HSE06 gives the CdPb₄STe₄ (112̄0) surface (R3̄m) (4.4 Å thick) a surface energy of 0.1 J m-2.
r2SCAN predicts that a neutral N vacancy (next to 1 Ge, 2 Y and 1 Zn) in YZnGeN3 (Cc) (36-atom cell) has a net spin magnetic moment per cell of 1 Bohr magnetons and a maximum local spin moment of 0.073 Bohr magnetons.
HSE06 gives Ag substituting for Pd in Sr2PdNiAs4 (Pm) (1 in 4) (remark: doubtful: the average over energy may be far from the value at the Fermi level itself, and can even change the other way) an electronic density of states near the Fermi level (within about 0.4 eV) of 0.310 states/eV per atom.
MACE-MPA-0 (machine-learned potential) predicts that the Cd₃STe₃Zn (112̄0) surface (R3m) (8.8 Å thick) has a surface energy of 0.2 J m-2.
HISS gives CrRh (P4/mmm) an electronic density of states near the Fermi level (within about 0.2 eV) of 0.467 states/eV per atom and a mean magnitude of the group velocity on the Fermi surface of 7.314 10⁵ m/s.
r2SCAN gives Sb at the Sn position (Sb_Sn) in S₂Se₂SnZr (Cc) (1-in-4 replacement) a ΔE_sub of 0.6 eV.
r²SCAN+rVV10 gives Ga at the Si position (Ga_Si) in Co₂GePt₂Si (P4mm) (1-in-4 replacement) a ΔE_sub of 0.6 eV.
optPBE-vdW predicts that As on a lattice site (As_Ru) in ruthenium (1-in-36 replacement) (remark: doubtful: it includes the strain energy of another functional's geometry) has a ΔE_sub of 1.0 eV.
r2SCAN predicts that the GdPdSb (101̄0) surface (P6₃mc) (11.8 Å thick) has a total magnetic moment per atom of 2.3 μB/atom.
HSE06 predicts that the ScZn₂ (101̄0) surface (P6₃/mmc) (13.5 Å thick) (remark: doubtful: it includes the strain energy of another functional's geometry) has a surface energy of 1.3 J m-2.
LDA gives In at the Al position (In_Al) in Al₂LaY (P4/mmm) (1-in-16 replacement) an electronic density of states near the Fermi level (within about 0.4 eV) of 0.524 states/eV per atom.
r2SCAN predicts that Ti2NbGe2 (P4/mbm) has an electronic density of states near the Fermi level (within about 0.2 eV) of 0.459 states/eV per atom.
r2SCAN gives P substituting for Ti in tetragonal PbTiO3 (P4mm) (1 in 8) (remark: doubtful) a net spin magnetic moment per cell of 1 Bohr magnetons.
HSE06 gives a (110) film of Y2PtIn (about 10 Å thick (on the ordered crystal's own axes), with Cd for the outermost In) (remark: doubtful: this k-mesh is coarse for a metal) a vacuum work function of 3.4 eV.
BEEF-vdW predicts that FrO₂Y (P6₃/mmc) has a CBM effective mass of 0.43 m_0.
LDA gives Cs₂Te₃ (Immm) (remark: doubtful: it includes the strain energy of another functional's geometry) a formation enthalpy of -0.8 eV/atom.